Computed values

## reaction Rh(cod)(Cp)* → Rh(cyclo[CCH2CH2CHCHCH2CH2CH])(Cp)* + H* on Rh(211) precovered with 1.1 (Cp) per nm², 1.78 nm² cell, cod: 1,5-cyclooctadiene
harmonic transition-state theory on rev-vdW-DF2 results
remark: this method missed its lab check on clean surfaces' barriers; an adsorbate's ring lies on the surface, and has nearly left its metal; may be too fast, as any rise to the separated fragments isn't counted
log10 k_f(200 °C) in s⁻¹: 6.1
log10 k_f(300 °C) in s⁻¹: 7.3
log10 k_f(400 °C) in s⁻¹: 8.2

## amorphous multicomponent oxide with In, Ga and Zn cations in a mole ratio of 1:2:1, O atom (bonded to 2 In and 2 Ga at 1.94 to 2.44 Å), quenched sample no. 8, free of defects
HSE06 on r2SCAN geometries results
remark: such values missed their lab check; a learned potential made the glass
¹⁷O QCC (C_Q): 5.23 MHz